- C2 In1 Sn1 Y6 (Fm-3m, cubic), in the unit cell of Y6SnGeC2: r2SCAN mean nearest-neighbour (NN) spacing 2.626 Å, mean bond length between the In site and its 12 nearest neighbours 3.430 Å
- scheelite-type lutetium orthovanadate, under biaxial strain of +1% in the (110) plane, other dimensions fixed: r2SCAN mean nearest-neighbour (NN) spacing 1.824 Å, shortest bond length from V to its first coordination sphere 1.726 Å, largest V–ligand distance in the first coordination shell 1.730 Å